Calculated properties

BiY2PS2 (P-4m2, tetragonal) by r2SCAN+D3(BJ)-ATM -> volume per atom 22.0 Å3/atom